Simulation summary

| compound | space group | case | method | remark | result | experiment |
|---|---|---|---|---|---|---|
| Ag₂CaCl₆Sn | R3, rhombohedral | - | PBEsol | - | atomic volume 25.5 Å^3/atom | - |
| Ba₂CaO₆Se | Fm3̄m, cubic | - | MACE-MPA-0+D3(BJ) (machine-learned potential) | - | highest Γ-point phonon frequency of the simulation cell 666.6 1/cm; excess enthalpy over a mechanical mixture of R3̄ Ba₃SeO₆ and R3̄ Ca₃SeO₆ -108.5 meV/atom | - |
| orthorhombic vanadium(V) oxide | Pmmn, orthorhombic | - | r2SCAN+D3(BJ) | - | static ε_r 17.5 | static permittivity 13.84 |
| AsGa₄N₃ | P3m1, trigonal | ε_[11̄00] = -3%, uniaxial | HSE06 | - | atomic volume 13.5 Å^3/atom | - |
| FeLa₂LiO₆ | R3̄, rhombohedral | - | r2SCAN+rVV10 | not the ground state | atomic volume 11.1 Å^3/atom | - |
| BrHITl | Ima2, orthorhombic | - | MACE-MPA-0 (machine-learned potential) | - | atomic volume 33.8 Å^3/atom | - |
| CMgNiRh₂ | P4/mmm, tetragonal | (110)-plane biaxial strain: -2.4% | HSE06 | - | density of states N(E) averaged over approximately E_F ± 0.2 eV 0.077 states/eV per atom; ΔE vs. the undeformed cell 17.41 meV/atom; average of the two in-plane principal stresses (tension taken as positive) -9.814 GPa | - |
| AlFe₂Ga₃ | C2, monoclinic | - | r2SCAN | - | avg. distance from Al to its 10 NNs 2.640 Å; avg. distance from Ga to its 10 NNs 2.640 Å | - |
| As₃GePSiZn₂ | P1, triclinic | - | PBEsol | - | ΔH_f -0.18 eV/atom | - |
| Al₂BeN₄Si | I4̄2m, tetragonal | - | rMGGAC | - | electron effective mass 0.37 m_0 | - |
| calcium ferrate(VI) (CaFeO₄) | I4₁/a, tetragonal | - | PBEsol | - | net magnetization 0.00 μB per atom | - |
| As₅Ga₃In₂ | Imm2, orthorhombic | - | PET-OMat-S (machine-learned potential) | - | θ_D from the mean sound velocity 274.0 K | - |
| AgAl₄Cu₂ | I4/mmm, tetragonal | with the lattice vectors of RhCu₂Al₄ | PBEsol | - | density of states N(E) averaged over approximately E_F ± 0.2 eV 0.281 states/eV per atom | - |
| Ag₂Au₄La₅Y | I4mm, tetragonal | - | HSE06 | - | ΔH_f -0.64 eV/atom | - |
| Au₃SnSr₂ | R3̄m, rhombohedral | - | rev-vdW-DF2 | - | atomic volume 24.1 Å^3/atom | - |
| Al₅AsN₃P | Imm2, orthorhombic | - | PET-OMAD-S (machine-learned potential) | without LO-TO splitting | highest optical phonon frequency at Γ 647 1/cm | - |
| SSe₂TeZn₄ | C2/m, monoclinic | - | PBEsol | - | min. optical phonon freq. at Γ (imag. as negative) -40.01 1/cm | - |
| S₂SeSr₃ | P3̄m1, trigonal | - | PBEsol | - | atomic volume 27.6 Å^3/atom | - |
| InN₄Sc₃ | Pmmm, orthorhombic | (010) biaxial strain, ε_∥ = +2.4%, ε_⊥ = 0 | PBEsol | without LO-TO splitting | highest optical phonon frequency at Γ 549 1/cm | - |
| La₂MgO₆Zr | C2/m, monoclinic | - | rVV10 | doubtful: it includes the strain energy of another functional's geometry | ΔH_f -3.55 eV/atom | - |
| PbSe₂Te₂Zn₃ | Cm, monoclinic | - | HSE06 | - | ΔH_f -0.58 eV/atom | - |
| Ge₂HfO₈Zr | Cm, monoclinic | - | HSE03 | - | bulk modulus 196 GPa | - |
| C₂NbTaV₂ | P3m1, trigonal | - | r2SCAN | - | ΔH_f -0.58 eV/atom | - |
| I₅InNa₄ | Immm, orthorhombic | - | r2SCAN | doubtful | electron effective mass 0.35 m_0 | - |
| Na2ZnSiS2Se2 | Fmm2 | - | r2SCAN | - | atomic volume 24.2 Å^3/atom | - |
| AgAuHfZr | P4mm, tetragonal | - | optB86b-vdW | - | ΔH_f -0.37 eV/atom | - |
| lithium rubidium sulfate (RbLiSO₄) | F4̄3m, cubic | - | vdW-DF2 | without LO-TO splitting | highest optical phonon frequency at Γ 1012 1/cm | - |
| zinc-blende GeSi | - | - | GFN1-xTB (tight binding) | - | atomic volume 23.1 Å^3/atom | - |
| Li2CuAs | P63/mmc | - | vdW-DF3-opt1 | - | density of states N(E) averaged over approximately E_F ± 0.2 eV 0.081 states/eV per atom | - |
| As₂Ga₇Sb₅ | R3m, rhombohedral | - | PBEsol | - | ΔH_f -0.15 eV/atom | - |
| BiLuO₄ | C2/c, monoclinic | - | PBEsol | - | calculated E_g 0.50 eV | - |
| Cd₃MgTe₄ | Amm2, orthorhombic | - | PBEsol | - | calculated E_g 0.98 eV | - |